## O on an outer site of N in free-standing monolayer WSi2N4
dielectric-dependent range-separated hybrid r2SCAN results
remark: one charge is never the lowest in HSE06 (negative U); such values missed their lab check
trap level Et − Ev (+/0): 2.39 eV
trap depth Ec − Et (+/0): 0.87 eV
position of the +1/0 defect transition level relative to E_vac: -3.41 eV
trap level Et − Ev (0/-): 2.27 eV
trap depth Ec − Et (0/-): 0.99 eV
position of the 0/-1 defect transition level relative to E_vac: -3.52 eV

## zinc-blende Si₀.₅Ge₀.₅ (F4̄3m), silicon divacancy (v_Si–v_Si), alloy with ordered site occupancy, spin-only moment 1 μ_B at charge state +1, 0 μ_B at charge state 0
HSE06 hybrid DFT results
remark: the same atoms are lower as another defect; it has rearranged away from the named sites; the spin is unsure; may be a broken-symmetry spin state
trap level Et − Ev (+/0): 0.07 eV
trap depth Ec − Et (+/0): 1.02 eV

## monoclinic HfO₂, oxygen divacancy (v_O–v_O), global-minimum configuration found for each charge state
r2SCAN meta-GGA results
remark: the pair may not be bound; not checked against measurements
trap level Et − Ev (2+/+): 2.82 eV
shift per unit pressure of the (+2/+1) defect level measured from the valence band edge, ET − EV: -12 meV/GPa
pressure coefficient of the depth of the (+2/+1) charge transition level below the conduction band edge: 18 meV/GPa

## InGaZnO₄ (P2/m), aluminum-vacancy pair (Al_Zn–v_O), ordered cations, at the O site with nearest neighbours 3 In + 1 Zn (d_avg = 2.12 Å), spin moment 0 μB in the +3 charge state and 1 μB in the +2 charge state
r2SCAN meta-GGA results
remark: one charge is never the lowest (negative U); the pair isn't bound at some charges; this method missed its lab check
trap level Et − Ev (3+/2+): 1.46 eV
trap depth Ec − Et (3+/2+): 0.34 eV

## an extra Bi atom in amorphous SiO2, mean over cells' lowest sites
r2SCAN meta-GGA results
remark: not checked against measurements; a learned potential made the glass
trap level Et − Ev (3+/2+): 0.52 eV
trap level Et − Ev (2+/+): 1.58 eV
trap level Et − Ev (+/0): 2.93 eV
trap level Et − Ev (0/-): 5.42 eV

## Ni_S in free-standing monolayer 2H-WS₂
rev-vdW-DF2 results
remark: such values missed their lab check
trap level Et − Ev (0/-): 1.88 eV
trap depth Ec − Et (0/-): -0.02 eV
position of the 0/-1 defect transition level relative to E_vac: -4.05 eV

## Au_Mo in free-standing monolayer 2H-MoTe₂
r2SCAN+rVV10 results
remark: such values missed their lab check
trap level Et − Ev (0/-): 0.84 eV
trap depth Ec − Et (0/-): 0.34 eV
position of the 0/-1 defect transition level relative to E_vac: -4.24 eV
trap level Et − Ev (-/2-): 1.47 eV
trap depth Ec − Et (-/2-): -0.30 eV
position of the -1/-2 defect transition level relative to E_vac: -3.60 eV

## alpha-quartz SiO₂ (P3₂21), vanadium replacing silicon, total magnetic moment 1 μB for q = 0 and 2 μB for q = -1
HISS results
remark: this method missed its lab check
trap level Et − Ev (0/-): 5.24 eV
trap depth Ec − Et (0/-): 3.73 eV

## N-on-Cl defect in suspended monolayer β-ZrNCl
r2SCAN+rVV10 results
remark: such values missed their lab check
trap level Et − Ev (0/2-): 1.54 eV
trap depth Ec − Et (0/2-): 0.65 eV
position of the 0/-2 defect transition level relative to E_vac: -5.40 eV

## nitrogen substituting for oxygen in amorphous indium gallium zinc oxide (In:Ga:Zn = 1:4:1), O site, originally CN = 3 with r(O–Ga) = 1.87, 2.10 Å and r(O–In) = 2.18 Å
r2SCAN meta-GGA results
remark: a learned potential made the glass; not checked against measurements, and a related check on crystals missed; one site in one model
trap level Et − Ev (+/-): 0.89 eV

## hexagonal La₂O₃, carbon replacing oxygen (C_O), Wyckoff 1a site, coordinated by 6 La and 6 O, mean neighbour distance 2.94 Å
DD-RSH-CAM results
remark: r2SCAN misplaces the host's 4f levels; an unsure finite-size correction; the host's gap may be too wide
trap level Et − Ev (6+/4+): 3.11 eV
trap depth Ec − Et (6+/4+): 3.17 eV

## Al7BN8 (Cm), vanadium (V, which isn't a vacancy) on Al's site, an ordered alloy, on the 4b site with 4 N neighbours at a mean 1.90 Å
DD-RSH-CAM results
remark: less sure for a partly filled d or f shell; this method missed its lab check
trap level Et − Ev (0/-): 4.75 eV
trap depth Ec − Et (0/-): 1.17 eV

## ordered Hf₀.₅Zr₀.₅O₂ (P2₁), nitrogen replacing oxygen (N_O), ordered alloy, 2a site coordinated by 2 Zr, 1 Hf and 1 O at an average distance of 2.21 Å
G0W0 from r2SCAN + r2SCAN relaxation energies results
remark: a charge may not be stable; an unsure finite-size correction; the carriers may be the host's own; the host's gap may be too narrow; not converged with the cell's size; not checked against measurements
trap level Et − Ev (5+/4+): 0.09 eV

## diamond cubic Si (Fd3̄m), nitrogen-vacancy complex (N_Si–v_Si), total magnetic moment 1 μB for q = 0 and 0 μB for q = -1
HISS results
remark: the spin is unsure; this method missed its lab check
trap level Et − Ev (0/-): 1.15 eV
trap depth Ec − Et (0/-): 0.28 eV

## anatase TiO2 (I41/amd), Ag on Ti's site
r2SCAN with HSE06 band edges results
remark: less sure for a partly filled d or f shell; the host's gap is unsure
trap level Et − Ev (-/2-): 2.00 eV
trap depth Ec − Et (-/2-): 1.64 eV
trap level Et − Ev (2-/3-): 2.74 eV
trap depth Ec − Et (2-/3-): 0.90 eV

## beta-Si₃N₄ (P6₃/m), arsenic replacing silicon (As_Si), spin magnetic moments of 1 and 0 μB in charge states 0 and -1, respectively, metastable in charge state -1
DD-r2SCAN results
remark: one charge is never the lowest (negative U)
trap level Et − Ev (0/-): 4.09 eV
trap depth Ec − Et (0/-): 2.86 eV

## alpha-Al2O3 (R-3c), Ge on Al's site
r2SCAN with HSE06 band edges results
remark: the host's gap may be too narrow; this method missed its lab check
trap level Et − Ev (+/-): 5.64 eV
trap depth Ec − Et (+/-): 2.47 eV

## hexagonal GaN, molybdenum interstitial (Moᵢ), spin magnetic moments of 0 and 1 μB in charge states +4 and +3, respectively, metastable in charge state +3
r2SCAN meta-GGA results
remark: a lower electronic state was found; this method missed its lab check
trap level Et − Ev (4+/3+): 0.50 eV
trap depth Ec − Et (4+/3+): 1.87 eV

## zinc-blende InP, chromium interstitial (Crᵢ)
DD-RSH-CAM results
remark: a lower state may be missing; less sure for a partly filled d or f shell; a charge may not be stable; this method missed its lab check
trap level Et − Ev (2+/+): 0.24 eV
trap depth Ec − Et (2+/+): 1.21 eV

## cubic AlSb, phosphorus interstitial (Pᵢ)
DD-RSH-CAM results
remark: a lower state may be missing; spin-orbit coupling matters here, and is left out; this method missed its lab check
trap level Et − Ev (+/-): 0.70 eV
trap depth Ec − Et (+/-): 1.09 eV

## m-ZrO₂, ruthenium replacing zirconium (Ru_Zr)
HSE06 hybrid DFT results
remark: less sure for a partly filled d or f shell; the host's gap may be too narrow
trap level Et − Ev (2+/+): 0.52 eV
trap depth Ec − Et (2+/+): 4.74 eV
trap level Et − Ev (+/0): 1.93 eV
trap depth Ec − Et (+/0): 3.34 eV
trap level Et − Ev (0/-): 2.75 eV
trap depth Ec − Et (0/-): 2.52 eV

## single Au adatom on a freestanding 1T-PtSe₂ monolayer
r2SCAN+rVV10 results
remark: depends on the cell's size; such values missed their lab check
trap level Et − Ev (0/-): 1.29 eV
trap depth Ec − Et (0/-): 0.28 eV
position of the 0/-1 defect transition level relative to E_vac: -4.66 eV

## 4H-SiC (P6₃mc), carbon–silicon divacancy (v_C–v_Si), on the hexagonal site of Si and the quasi-cubic site of C, magnetic moment 2 μB at charge 0 and 1 μB at charge -1, metastable configuration at charge -1
HISS results
remark: the spin is unsure; this method missed its lab check
trap level Et − Ev (0/-): 2.34 eV
trap depth Ec − Et (0/-): 1.34 eV

## zircon (ZrSiO₄), titanium replacing zirconium (Ti_Zr)
DD-RSH-CAM results
remark: less sure for a partly filled d or f shell; this method missed its lab check
trap level Et − Ev (0/-): 4.06 eV
trap depth Ec − Et (0/-): 3.92 eV

## Al on S's site in free-standing monolayer 2H-MoS2
dielectric-dependent range-separated hybrid r2SCAN results
remark: such values missed their lab check
trap level Et − Ev (-/2-): 2.85 eV
trap depth Ec − Et (-/2-): -0.10 eV
position of the -1/-2 defect transition level relative to E_vac: -3.81 eV

## an adatom of Pd on free-standing monolayer PdSe2 (pentagonal)
HSE06 hybrid DFT results
remark: such values missed their lab check
trap level Et − Ev (+/0): 0.22 eV
trap depth Ec − Et (+/0): 2.00 eV
position of the +1/0 defect transition level relative to E_vac: -5.76 eV
trap level Et − Ev (0/-): 1.86 eV
trap depth Ec − Et (0/-): 0.36 eV
position of the 0/-1 defect transition level relative to E_vac: -4.12 eV

## c-BN, zinc interstitial (Znᵢ)
HSE06 hybrid DFT results
remark: a lower state may be missing; the guest may have taken a host atom's site; not converged with the cell's size; the host's gap may be too narrow; this method missed its lab check
trap level Et − Ev (0/-): 4.24 eV
trap depth Ec − Et (0/-): 1.55 eV
trap level Et − Ev (-/2-): 4.90 eV
trap depth Ec − Et (-/2-): 0.89 eV

## YAl3N4 (Cm), interstitial Co, an ordered alloy
r2SCAN with HSE06 band edges results
remark: a lower state may be missing; less sure for a partly filled d or f shell; an unsure finite-size correction; a charge may not be stable; the host's gap may be too narrow
trap level Et − Ev (3+/2+): 1.13 eV
trap depth Ec − Et (3+/2+): 2.58 eV

## single O adatom on a freestanding 1T-HfSe₂ monolayer
dielectric-dependent range-separated hybrid r2SCAN results
remark: the same atoms are lower as another defect; no stable state was found at the charge between them; such values missed their lab check
trap level Et − Ev (0/2-): 1.81 eV
trap depth Ec − Et (0/2-): 0.24 eV
position of the 0/-2 defect transition level relative to E_vac: -4.68 eV

## interstitial O in amorphous Ga-Zn oxide (Ga:Zn = 5:1), at a site where it rests at charge 0 as a peroxide ion, with O bonded to Ga at 1.88 Å, Zn at 2.33 Å, and O bonded to Ga at 1.96 Å, Zn at 2.05 Å
r2SCAN meta-GGA results
remark: a learned potential made the glass; not checked against measurements, and a related check on crystals missed; one site in one model
trap level Et − Ev (0/2-): 1.10 eV

## B on Se's site in free-standing monolayer 2H-WSe2
dielectric-dependent range-separated hybrid r2SCAN results
remark: such values missed their lab check
trap level Et − Ev (+/0): 0.18 eV
trap depth Ec − Et (+/0): 2.40 eV
position of the +1/0 defect transition level relative to E_vac: -5.59 eV
trap level Et − Ev (0/-): 1.03 eV
trap depth Ec − Et (0/-): 1.55 eV
position of the 0/-1 defect transition level relative to E_vac: -4.74 eV

## wurtzite ZnO (P63mc), vacancy of O next to a vacancy of O, net spin 1 μB at charge +3 and 0 μB at charge +2
HSE06 hybrid DFT results
remark: one charge is never the lowest (negative U); the pair isn't bound at some charges
trap level Et − Ev (3+/2+): 0.40 eV
trap depth Ec − Et (3+/2+): 2.14 eV